DFT results

We ran r²SCAN on orthorhombic Ru₃SiZn₂ in Cmmm, orthorhombic (on the lattice of Ru3Al2Si) and found that its lowest zone-center optical phonon frequency (negative if imaginary) is 67.73 cm⁻¹.

When hexagonal GaNbNi₆ in P6̄m2, hexagonal is calculated with GGA-PBEsol, the near-Fermi-level density of states (DOS, window half-width ≈ 0.2 eV) is 0.459 states/eV per atom, the Hill-averaged shear modulus GH is 83.13 GPa, the Young's modulus (Voigt–Reuss–Hill average) is 221.6 GPa, the stiffness matrix element C11 is 352.7 GPa, the stiffness matrix element C12 is 165.6 GPa and the stiffness matrix element C13 is 139.6 GPa.